Simulation summary

According to RPBE//rev-vdW-DF2, Rh(CH2CHCH2)3 on the (111) surface of rhodium precovered with 3.8 iodine atoms per nm² (1.57 nm² surface supercell) (remark: the same calculation in rev-vdW-DF2 missed its lab check on clean surfaces) has an adsorption energy ΔE_ads (exothermic negative) of 0.71 eV.

According to rev-vdW-DF2, CH3CH(CH3)OH adsorbed at Ru(0001) with 3.1 nm⁻² of pre-adsorbed Me-amd (1.59 nm² cell, Me-amd: N,N'-dimethylacetamidinate) (remark: this method missed its lab check on clean surfaces) has an adsorption energy ΔE_ads (exothermic negative) of -0.39 eV.

At the r2SCAN+rVV10//rev-vdW-DF2 level, HCl on Si-terminated tetragonal WSi2(112) in the presence of preadsorbed nitrogen (7.2 × 10¹⁴ atoms/cm²) (1.24 nm² surface supercell) (remark: the same calculation in rev-vdW-DF2 missed its lab check on clean surfaces; the surface itself rearranges; an adsorbed state may be short-lived) shows an adsorption energy ΔE_ads (exothermic negative) of -0.36 eV and a change in E_ads with respect to the pristine surface (positive = less strongly bound) of -0.07 eV.

At the r2SCAN+rVV10//rev-vdW-DF2 level, CH3* on (CH3)3CN-precovered Mo(321), 3.0 (CH3)3CN nm⁻² (1.67 nm² surface supercell) (remark: the same calculation in rev-vdW-DF2 missed its lab check on clean surfaces; the layer has a lower arrangement that the search missed; the search may have missed a lower arrangement of the layer) shows an adsorption energy ΔE_ads (exothermic negative) of -2.70 eV.